Calculated properties

With DFT (r2SCAN), we obtain for a neutral C vacancy defect in HfWRuC (P-6m2, no. 187) (supercell size: 32 atoms, reference: pure elements) a defect formation enthalpy ΔHf of 2.04 eV.